Simulation summary

| Compound | Space group | Case | Theory | Result |
|---|---|---|---|---|
| LiMnN | Pmn21 | on the lattice of LiFeN | HSE06 hybrid DFT | max. atomic spin moment m_s 1.240 Bohr magnetons |
| Mn3Ni5 | Cmmm | - | PET-OMat-S (machine-learned potential) | volume 11.7 Å^3/atom |
| LuPo | P63/mmc | - | TM | near-Fermi-level density of states (DOS, window half-width ≈ 0.2 eV) 0.711 states/eV per atom |
| GaSbO4 | Pnc2, No. 30 | - | HSE06 hybrid DFT | calculated energy gap 3.15 eV |